First-principles data

Crystal, Symmetry, Case, Theory, Remark, Result
H2MgHgO2F2, Pm, -, r2SCAN meta-GGA, -, heat of formation -1.9 eV/atom
Ti4O5, I4/m, -, HSE03, -, electronic density of states near the Fermi level (within about 0.4 eV) 0.349 states/eV per atom
primitive tetragonal YRh4B4, -, "Ga incorporated on the B sublattice, 1 out of 16", DFT (PBEsol), -, substitution energy E_sub 0.3 eV
Co2PtNi9, P4/mmm, "Cu incorporated on the Ni sublattice (site 1 of 4), 11.1% Cu doping", DFT-LDA, -, electronic density of states near the Fermi level (within about 0.4 eV) 1.412 states/eV per atom; spin polarization near the Fermi level -57.67 %; total spin moment ms of the cell 8.352 μB; largest single-site spin moment (m_max) 1.683 μB
Ge2SeTe, Pmc21, "2D slab, 2 monolayers", r²SCAN+rVV10, "doubtful: the cells may differ in a second way, such as a distortion that only some of them made, so their differences needn't come from the stated change", electron affinity χ 3.7 eV
MgHg3Zn2S6, Cm, -, GW (G0W0@r²SCAN), -, calculated widest band gap in the vicinity of the Fermi level 1.500 eV; calculated energy separation between the highest filled and lowest empty states 1.500 eV
CaLaAsSe(11-20), R3m, 6.4 Å thick film, HISS, -, electron affinity χ 2.9 eV
Zn5S4Te, I-4, -, r2SCAN meta-GGA, -, electron band mass 0.17 mₑ